Calculated properties

Task: estimate the LDA on r2SCAN+rVV10 geometries result for (Y_Hf, V_O) defect pair at the 180° domain wall parallel to (100) in the polar orthorhombic Pca2₁ phase of HfO2 (same tetragonal distortion in both domains, no polar-layer offset, q = +1, complex at nonpolar parent coordinates (0, 0, 0) and (0.25, -0.25, 0.25), 3-coordinate O site, 51 Å² of DW per complex, DW motion without O leaving its cation tetrahedron) (remark: not checked against measurements; depends on the cell's width).
Answer: barrier for the same area of wall without the defect 0.316 eV